Computed values

PdNiZn<sub>5</sub> (P4/mmm), Pt-for-Ni substitution, 1 out of 4 by LDA → DOS near E<sub>F</sub> (about ±0.4 eV) 0.318 states/eV per atom